## adlayer of Me-amd on Al-terminated RuAl(100), 1.61 nm² cell, Me-amd: N,N'-dimethylacetamidinate
rev-vdW-DF2 results
work function Φ at 0.6 nm⁻²: 2.89 eV
average Bader charge per adsorbate at a coverage of 0.6 nm⁻²: -0.99 e
work function Φ at 1.2 nm⁻²: 2.56 eV
average Bader charge per adsorbate at a coverage of 1.2 nm⁻²: -1.00 e
work function Φ at 1.9 nm⁻²: 2.26 eV
average Bader charge per adsorbate at a coverage of 1.9 nm⁻²: -1.01 e

## adlayer of MoCp on Mo(110), 1.75 nm² of surface per periodic cell
rev-vdW-DF2 results
remark: at best metastable in rev-vdW-DF2; a forced packing, past saturation
work function Φ at 4.6 nm⁻²: 3.60 eV
average Bader charge per adsorbate at a coverage of 4.6 nm⁻²: -0.31 e